[DFT-HSE06] regular C-C bond with an added Cl atom near the SiO2/polar-face 4H-SiC interface (model 4), 1.1 Å into the 4H-SiC from interface 1, the Si face, (0001), of 4H-SiC against SiO2 (remark: one site in one model; the passivant doesn't stay bonded at the defect; the defect moves or rebonds away from this site): net spin magnetic moment in charge state 0 = 1 Bohr magnetons, d_min of the Cl atom (bond to C, q = 0) = 1.719 Å, intrinsic atomic orbital charge, Cl atom, q = 0 = 0.06 e, Hirshfeld spin on the main spin-bearing atom, C, q = 0 = 0.45 Bohr magnetons
[DFT-HSE06] O vacancy with 2 N in place of 2 O beside it near the interface of amorphous HfO2 on amorphous SiO2, 1.2 Å into the amorphous HfO2 from interface 1 (remark: one site in one model; involves a charge at which two N have bonded as N2 or its anion; the defect moves or rebonds away from this site): net spin magnetic moment in charge state +3 = 1 Bohr magnetons, Hirshfeld spin on the main spin-bearing atom, N, q = +3 = 0.50 Bohr magnetons